First-principles data

Compound; Symmetry; Case; Functional; Remark; Result; experiment
DyNaSe2; R-3m; (11-20) facet, 4.1 Å film; HSE06 hybrid DFT; -; calculated electronic band gap 3.5 eV; -
Cu2TeBr6; R-3; -; r2SCAN+D3(BJ); -; "lattice constant a 6.774 angstrom; unit-cell parameter c 19.01 angstrom"; -
SnCu2Te3; Imm2; (100) facet, 4.3 Å film; HSE06 hybrid DFT; -; calculated electronic band gap 1.0 eV; -
cubic Hf3N4; I-43d; Cr substituting for Hf, 1 in 12; DFT-LDA; doubtful: it includes the strain energy of another functional's geometry; ΔE_sub 5.0 eV; -
Ba2Rh3IrSn4; P-4m2; Cd substituting for Sn (site 2 of 3), 1 in 16; SevenNet-0 (machine-learned potential); -; ΔE_sub 0.7 eV; -
Sn3GeSi8; P3m1; -; HSE06 hybrid DFT; -; "calculated maximum bandgap in the neighbourhood of the Fermi energy 0.526 eV; calculated energy of the lowest unoccupied state relative to the highest occupied state 0.526 eV"; -
Co5Rh3Ir2; P3m1; Fe_Co center (site 3 of 5), 20% Fe; HSE06 hybrid DFT; doubtful: the cell isn't fully relaxed; "near-Fermi-level density of states (DOS, window half-width ≈ 0.4 eV) 0.532 states/eV per atom; spin polarization near E_F -10.54 %; total magnetic moment per cell 15.15 μ_B; maximum local spin moment 3.312 μ_B"; -
La3Rh9P2; P-3m1; neutral P vacancy, 28-atom cell, from the pure elements; PET-OMat-S (machine-learned potential); -; formation energy 3.6 eV; -
aluminum tetraoxycarbide; Cmc21; P_C center, 1 in 6; r2SCAN+rVV10; -; ΔE_sub 2.6 eV; -
Tl2SiSe3; P-1; neutral Se_Tl center (8-fold site), 36-atom cell; DFT (PBEsol); doubtful; calculated maximum bandgap in the neighbourhood of the Fermi energy 0.805 eV; undoped Tl2SiSe3 (phase not stated): band gap 2.1 eV
Ti3Sn; Pm-3n; neutral Ti-on-Sn antisite, 32-atom cell; DFT (PBEsol); -; near-Fermi-level density of states (DOS, window half-width ≈ 0.4 eV) 1.445 states/eV per atom; -
VRh2Pt; Ama2; neutral Rh vacancy (next to 2 Pt, 6 Rh and 4 V), 32-atom cell, from the pure elements; r2SCAN meta-GGA; -; formation energy 2.1 eV; -
Ir3RhAl4; I4/mmm; (100) surface, 4.2 Å film; r2SCAN meta-GGA; -; surface energy σ 2.3 J/m²; -
Hf2Nb2S7Te; Cm; N substituting for S (site 2 of 7), 1 in 14; HSE06+D3(BJ); doubtful: it includes the strain energy of another functional's geometry; ΔE_sub 0.9 eV; -
Cd7Se6Te; I-4m2; P_Se center (site 2 of 3), 1 in 12; HSE06 hybrid DFT; -; "calculated maximum bandgap in the neighbourhood of the Fermi energy 1.205 eV; calculated energy of the lowest unoccupied state relative to the highest occupied state 0.000 eV"; -
Fe5B2Si; Fmmm; Pd_Fe center (4-fold site), 1 in 20; r2SCAN meta-GGA; -; "near-Fermi-level density of states (DOS, window half-width ≈ 0.4 eV) 0.557 states/eV per atom; spin polarization near E_F -38.33 %; total magnetic moment per cell 40.41 μ_B; maximum local spin moment 2.496 μ_B"; -
Ga2Au2Sb; P63/mmc; neutral V_Sb center, 30-atom cell; r2SCAN meta-GGA; -; "mean outward relaxation of the nearest neighbours around the defect 0.040 angstrom; largest displacement magnitude among host-lattice atoms 0.174 angstrom"; -
Zn3Mo; Pm-3m; (111) facet, 4.4 Å film; DFT (PBEsol); doubtful; near-Fermi-level density of states (DOS, window half-width ≈ 0.2 eV) 1.136 states/eV per atom; -
PdTeI2; -; nanosheet; r2SCAN meta-GGA; -; conduction band minimum below the vacuum level 5.4 eV; -
Hf5Si4; P-31m; -; r2SCAN meta-GGA; -; "lattice constant a 8.114 angstrom; unit-cell parameter c 5.553 angstrom"; -
AlGaAu2Ca; P4/nmm; neutral V_Au center (4-fold site), 30-atom cell, from the pure elements; DFT (PBEsol); -; formation energy 1.2 eV; -
Ca2H3F; Pmc21; -; HSE06 hybrid DFT; -; calculated electronic band gap 4.9 eV; -
AlNiRu; Cmcm; (001) facet, 7.5 Å film; DFT (PBEsol); -; near-Fermi-level density of states (DOS, window half-width ≈ 0.2 eV) 1.014 states/eV per atom; -
IrScY; P-62m; (10-10) facet, 12.2 Å film; r2SCAN meta-GGA; -; surface energy σ 1.2 J/m²; -